| formula | symmetry | system | theory | result |
|---|---|---|---|---|
| Sc3Pt2Zn | P4/mmm | - | hybrid DFT (HSE06) | GH 56.07 GPa; VRH Young's modulus 144.4 GPa; c11 180.6 GPa; c12 96.23 GPa; c13 74.85 GPa; c33 170.0 GPa |
| SrPbWO6 | P312 | - | TASK | conduction-band effective mass 0.63 mₑ |
| VTl2F4 | I4/mmm | +2.4% biaxial strain in the (001) plane | DFT (LDA) | magnetization M 0.42 μB/atom |
| SrO3 | #41 | - | optB88-vdW | conduction-band effective mass 1.47 mₑ |